{"formula": "InGa2N2As", "sg": "I-4m2", "xc": "DFT-PBE", "density of states within about 0.2 eV of the Fermi energy [states/eV per atom]": 0.129}
{"formula": "half-Heusler MnNiSb", "sg": "F-43m", "expt.": "ordered moment 3.85 μB (half-Heusler, for Mn, spin moment only, XMCD sum rules)", "xc": "DFT-r2SCAN", "density of states within about 0.2 eV of the Fermi energy [states/eV per atom]": 0.285, "mean Fermi speed [10⁵ m/s]": 7.774, "spin polarisation near the Fermi level [%]": 56.05, "maximum site-projected spin moment [μB]": 3.949}
{"formula": "InAl2", "sg": "P-3m1", "xc": "DFT-PBEsol", "remark": "doubtful: the k-mesh, or the interpolation on it, may be too coarse", "density of states within about 0.2 eV of the Fermi energy [states/eV per atom]": 0.446}
{"formula": "Nb2CS2", "case": "isolated sheet, +2% uniaxial strain along the shortest lattice vector", "xc": "DFT-PBEsol", "density of states within about 0.2 eV of the Fermi energy [states/eV per atom]": 0.289, "strain-induced change in total energy [meV atom⁻¹]": 4.382, "uniaxial stress (tension positive) [N/m]": 4.085}
{"formula": "B2 CdY", "sg": "Pm-3m", "xc": "rSCAN", "density of states within about 0.2 eV of the Fermi energy [states/eV per atom]": 0.880, "mean Fermi speed [10⁵ m/s]": 4.141}
{"formula": "La2RuAlO6", "sg": "P4/mmm", "case": "under an applied pressure of 12 GPa", "xc": "DFT (LDA)", "density of states within about 0.2 eV of the Fermi energy [states/eV per atom]": 0.328}
{"formula": "TiSnS2Se2", "sg": "C2/m", "case": "+3% [010] uniaxial strain, lateral dimensions fixed", "xc": "SCAN", "density of states within about 0.2 eV of the Fermi energy [states/eV per atom]": 0.207}
{"formula": "B2 RhAl", "sg": "Pm-3m", "xc": "DFT (LDA)", "density of states within about 0.2 eV of the Fermi energy [states/eV per atom]": 0.252, "mean Fermi speed [10⁵ m/s]": 5.363, "arithmetic mean of the Voigt and Reuss shear moduli [GPa]": 103.4, "Hill-averaged Young's modulus [GPa]": 269.0, "c11 [GPa]": 331.5, "c12 [GPa]": 172.5}
{"formula": "TiNbC2", "sg": "R-3m", "case": "+5.4% shear strain between [1-100] and [11-20]", "xc": "DFT-PBEsol", "density of states within about 0.2 eV of the Fermi energy [states/eV per atom]": 0.323, "mean Fermi speed [10⁵ m/s]": 5.978, "strain-induced change in total energy [meV atom⁻¹]": 20.89, "shear component of the stress tensor [GPa]": 11.70}
{"formula": "RuFe6", "sg": "C2/m", "case": "+1.5% strain applied along the [010] axis", "xc": "DFT-PBEsol", "density of states within about 0.2 eV of the Fermi energy [states/eV per atom]": 0.982, "spin polarisation near the Fermi level [%]": 26.04, "maximum site-projected spin moment [μB]": 2.320, "strain-induced change in total energy [meV atom⁻¹]": 1.908, "applied uniaxial stress (σ > 0 for tension) [GPa]": 3.684}
{"formula": "calcite-type VBO3", "sg": "R-3c", "case": "spin-unpolarized", "xc": "rSCAN", "density of states within about 0.2 eV of the Fermi energy [states/eV per atom]": 1.382}
{"formula": "Fe3Co2Mn", "sg": "P-3m1", "case": "(0001)-plane biaxial strain: +1.5%", "xc": "revPBE", "density of states within about 0.2 eV of the Fermi energy [states/eV per atom]": 0.856, "spin polarisation near the Fermi level [%]": 35.02, "maximum site-projected spin moment [μB]": 2.609}
{"formula": "VOBr", "case": "sheet, +1% uniaxial strain along a shortest lattice vector", "xc": "DFT-PBEsol", "density of states within about 0.2 eV of the Fermi energy [states/eV per atom]": 0.798, "spin polarisation near the Fermi level [%]": 100, "maximum site-projected spin moment [μB]": 1.836}
{"formula": "HfTiW4", "sg": "F-43m", "xc": "DFT-PBE", "density of states within about 0.2 eV of the Fermi energy [states/eV per atom]": 0.429}
{"formula": "ZrPdCo2Si4", "sg": "Pm", "case": "under an applied pressure of 8 GPa", "xc": "DFT-PBE", "density of states within about 0.2 eV of the Fermi energy [states/eV per atom]": 0.413}
{"formula": "GaAlSe3", "sg": "Imma", "case": "lattice fixed to that of GaAlS3", "xc": "DFT-PBE", "density of states within about 0.2 eV of the Fermi energy [states/eV per atom]": 0.152}
{"formula": "NbMoN2", "sg": "P-6m2", "case": "at 10 GPa", "xc": "DFT-r2SCAN", "density of states within about 0.2 eV of the Fermi energy [states/eV per atom]": 0.366}
{"formula": "trigonal BaSi2", "xc": "DFT-PBE", "density of states within about 0.2 eV of the Fermi energy [states/eV per atom]": 0.328, "mean Fermi speed [10⁵ m/s]": 5.455}
{"formula": "SnSeTe", "case": "sheet, +3.6% biaxial strain in its plane", "xc": "DFT (LDA)", "density of states within about 0.2 eV of the Fermi energy [states/eV per atom]": 0.284, "mean in-plane stress (σ_xx + σ_yy)/2 (negative in compression) [N/m]": 2.191}
{"formula": "LuCu2Si2", "sg": "I4/mmm", "case": "lattice fixed to that of CaCu2Si2", "xc": "MS2", "density of states within about 0.2 eV of the Fermi energy [states/eV per atom]": 0.234}
{"formula": "TaS2", "case": "isolated sheet", "xc": "PW91", "density of states within about 0.2 eV of the Fermi energy [states/eV per atom]": 0.515}
{"formula": "VNbC2", "sg": "R-3m", "xc": "TPSS", "density of states within about 0.2 eV of the Fermi energy [states/eV per atom]": 0.443, "mean Fermi speed [10⁵ m/s]": 4.778}
{"formula": "RuRh2Ni", "sg": "P3m1", "xc": "DFT-r2SCAN", "density of states within about 0.2 eV of the Fermi energy [states/eV per atom]": 1.357, "mean Fermi speed [10⁵ m/s]": 3.291}
{"formula": "Fe5Ni", "sg": "Cmmm", "xc": "DFT-PBE", "density of states within about 0.2 eV of the Fermi energy [states/eV per atom]": 0.940, "spin polarisation near the Fermi level [%]": -42.67, "maximum site-projected spin moment [μB]": 2.707}